Computed values

compound & space group & case & functional & cleavage energy [J/m²] \\
\hline
rhombohedral ordered In0.5Ga0.5Se & #160 & freestanding sheet, 3-layer slab & PBE+D3(BJ) & 0.31 \\
trigonal SnSSe & #156 & freestanding sheet, 1 layer thick & MACE-MPA-0+D3(BJ) (machine-learned potential) & 0.39 \\
rhombohedral thallium(I) oxide & #166 & freestanding sheet, 1 layer thick & PET-OMat-S+D3(BJ) (machine-learned potential) & 0.37 \\
hexagonal niobium disulfide & #194 & freestanding sheet, 5-layer slab & PBE+D3(BJ) & 0.64 \\
Sb4S3Se3 & Pmc21 & sheet, 2 layers & PBE+D3(BJ) & 0.60 \\
monoclinic HfTiS2Se2 & #10 & freestanding sheet, 1 layer thick & r2SCAN+D3(BJ) & 0.37 \\
rhombohedral ordered InTe0.5Se0.5 & #160 & freestanding sheet, 3-layer slab & MACE-MPA-0+D3(BJ) (machine-learned potential) & 0.31 \\
monoclinic BiSbSe2Te & #12 & freestanding sheet, 2-layer slab & PBE+D3(BJ) & 0.42 \\